r²SCAN run on hexagonal BN, antisite boron on the nitrogen sublattice (B_N), spin magnetic moments of 1 and 0 μB in charge states -1 and -2, respectively (remark: such values missed their lab check) finished: Franck–Condon energy EFC in final charge state -1, from the ground-state geometry of initial charge state -2 = 1.11 eV, Franck–Condon energy EFC in final charge state -2, from the ground-state geometry of initial charge state -1 = 0.82 eV